Computed values

the reaction NH2* → NH* + H* on Ni/Si-terminated NiSi(111) | r²SCAN+rVV10//rev-vdW-DF2 (remark: the same calculation in rev-vdW-DF2 missed its lab check) | forward activation barrier from the adsorbed reactant 0.93 eV
reaction Al(CH3CH(CH2)CH3)(acac)* → Al(acac)* + CH3CH(CH2)CH3* on Al-terminated RuAl(100), acac: acetylacetonate | RPBE//rev-vdW-DF2 | forward activation barrier from the adsorbed reactant 1.14 eV
reaction Al(EtCp)Cl* → AlCl* + (EtCp)* on Al/Ir-terminated IrAl(110) | RPBE//rev-vdW-DF2 | forward activation barrier from the adsorbed reactant 0.22 eV
the reaction Ru(PF3)2* → Ru(PF3)* + PF3* on Ru(0001) | RPBE//rev-vdW-DF2 (remark: an earlier saddle may be higher) | forward activation barrier from the adsorbed reactant 0.31 eV
the reaction cyclo[C(CH3)CH2CH2CH2CH2]* → cyclo[C(CH3)CH2CH2CH2CH]* + H* on Ir(111) | r²SCAN+rVV10//rev-vdW-DF2 (remark: the same calculation in rev-vdW-DF2 missed its lab check) | forward activation barrier from the adsorbed reactant 0.32 eV
SiCl2N(CH3)2* -> SiClN(CH3)2* + Cl* on RhSi(011) with the MnP structure, Si-terminated, in the b < a < c setting | optB88-vdW//rev-vdW-DF2 (remark: the same calculation in rev-vdW-DF2 missed its lab check) | forward activation barrier from the adsorbed reactant 0.25 eV
*CH2OH → *HCHO + *H over Mo(321) | r²SCAN+rVV10//rev-vdW-DF2 (remark: the same calculation in rev-vdW-DF2 missed its lab check) | forward activation barrier from the adsorbed reactant 0.62 eV
reaction chain-C6* → 2 CCC* on Al/Sc-terminated Al3Sc(111), chain-C6: a chain of bare carbon atoms | optB88-vdW//rev-vdW-DF2 (remark: the same calculation in rev-vdW-DF2 missed its lab check) | forward activation barrier from the adsorbed reactant 1.37 eV
the reaction Ni(dmap)2* → Ni(CH3N(CH3)CH2C(CH3)O)(dmap)* + H* on Ni-terminated δ-Ni2Si(100) (axes b < a < c), dmap: 1-dimethylamino-2-propoxide | rev-vdW-DF2 (remark: this method missed its lab check; the barrier may be too low, as DFT didn't follow the whole path) | forward activation barrier from the adsorbed reactant 1.15 eV | saddle-point energy with respect to the gaseous reactant -1.49 eV
reaction Ti(CH3)* → Ti* + CH3* on Si-terminated TiSi(210) (axes b < c < a) | optB88-vdW//rev-vdW-DF2 (remark: the same calculation in rev-vdW-DF2 missed its lab check) | forward activation barrier from the adsorbed reactant 1.00 eV
the reaction CCO* → CO* + C* on W(110) | optB88-vdW//rev-vdW-DF2 (remark: the same calculation in rev-vdW-DF2 missed its lab check) | forward activation barrier from the adsorbed reactant 0.77 eV
reaction Hf(HN(CH3)2)N* → HfN* + HN(CH3)2* on Hf/N-terminated HfN(100) | rev-vdW-DF2 (remark: this method missed its lab check; the program warned about an electronic state) | forward activation barrier from the adsorbed reactant 0.73 eV
reaction Ru(chd)(CO)* → Ru(chd)* + CO* on Ru/Si-terminated CsCl-type RuSi(110), chd: 1,3-cyclohexadiene | RPBE//rev-vdW-DF2 | forward activation barrier from the adsorbed reactant 0.78 eV
*CF2 → *CF + *F over Rh(211) | optB88-vdW//rev-vdW-DF2 (remark: the same calculation in rev-vdW-DF2 missed its lab check) | forward activation barrier from the adsorbed reactant 0.61 eV
Mo(OH)(a) → Mo(a) + OH(a) on the (112) face of tetragonal MoSi2 terminated by Si | optB88-vdW//rev-vdW-DF2 (remark: the same calculation in rev-vdW-DF2 missed its lab check; the saddle is mainly another motion than the bond's breaking) | forward activation barrier from the adsorbed reactant 1.25 eV
Al(C2H5)2Cl_ads → Al(C2H5)2_ads + Cl_ads on aluminum-terminated Al3Ta(110) | r²SCAN+rVV10//rev-vdW-DF2 (remark: the same calculation in rev-vdW-DF2 missed its lab check; the top lies below the separated reactants or products) | forward activation barrier from the adsorbed reactant 0.56 eV | saddle-point energy with respect to the gaseous reactant -1.30 eV